Calculated properties

C (Fd-3m) by GFN1-xTB (tight binding) (remark: without LO-TO splitting) -> highest Γ-point phonon frequency 1320 1/cm; vs expt.: highest zone-centre phonon 1332 cm⁻¹ (diamond, single crystal, T2g, Raman)
Ba2ZrHfO6 (P4/mmm) by MACE-MPA-0 (machine-learned potential) -> cell volume per atom 15.1 A^3/atom
α-AlNaO2 (R-3m), -0.5% uniaxial strain along [1-100] by PBE -> cell volume per atom 9.7 A^3/atom
hexagonal La2O3 (P-3m1) by PBE (remark: doubtful) -> conduction-band effective mass 1.53 m₀